[GGA-PBEsol] Si₃N₄ (space group P6₃/m), β-Si₃N₄ structure, equibiaxial tensile strain in the (101̄0) plane, out-of-plane lattice relaxed (remark: not checked against measurements; the crystal gives way abruptly): first-peak true stress of the perfect crystal in biaxial tension = 37.7 GPa, biaxial ε_eng at σ_peak = 11.8 %